Computed values

ωB97X-D3(BJ) gives gaseous CuCp(NCMe)⁻ (doublet, rearranged, anion of: (acetonitrile)(cyclopentadienyl)copper) a shortest Cu-C distance of 2.122 Å and a Cu-N distance of 1.844 Å. ωB97X-D3(BJ) gives gaseous CuCp(OH)⁻ (singlet, rearranged, anion of: (cyclopentadienyl)(hydroxo)copper) a shortest Cu-C distance of 2.135 Å and a Cu-O distance of 1.855 Å. ωB97X-D3(BJ) predicts that gaseous Cu(allyl)2 (name: bis(allyl)copper) has a shortest Cu-C distance (center to ligand) of 2.044 Å, a longest Cu-C distance (center to ligand) of 2.368 Å and an allyl-Cu-allyl angle of 165 degrees. ωB97X-D3(BJ) predicts that gaseous CuCp2 (name: bis(cyclopentadienyl)copper) has a shortest Cu-C distance (center to ligand) of 2.109 Å, a longest Cu-C distance (center to ligand) of 2.482 Å and a Cp-Cu-Cp angle of 180 degrees.